## ZnSnF6 in P312
DFT-PBEsol results
static k value: 6.5

## ordered Ga0.75Al0.25P in P-4m2, cell parameters taken from Ga3AlAs4
WC results
theoretical Eg: 1.13 eV

## N2 O1 Sr3 Zn1 in P4/mmm
DFT (r2SCAN) results
V/N: 18.5 A^3/atom

## C2 Sc3 Te2 Y1 in P3m1
DFT-PBEsol results
DOS within ~0.2 eV of EF: 0.304 states/eV per atom
G_Hill: 61.17 GPa
aggregate Young's modulus Y (VRH): 153.4 GPa
stiffness matrix element C11: 168.7 GPa
stiffness matrix element C12: 56.50 GPa
stiffness matrix element C13: 75.97 GPa

## VRh2Ir in Ama2
hybrid DFT (HSE06) results
V/N: 13.3 A^3/atom

## Ga4SiO8 in C2/m, +4.5% biaxial strain in the (001) plane
PET-OMAD-S (machine-learned potential) results
V/N: 11.2 A^3/atom

## Li1 Ru1 Sb1 Ti1 in F-43m
DFT (r2SCAN) results
directionally averaged hole effective mass (harmonic mean): 0.786 m₀

## ordered InAs0.4Sb0.6 in Imm2
HISS results
theoretical Eg: 0.48 eV
experimental value: InAs0.4Sb0.6 (alloy, F-43m): optical gap 0.1 eV (298 K, approximate composition of gap minimum; may be raised by Moss-Burstein shift, optical absorption)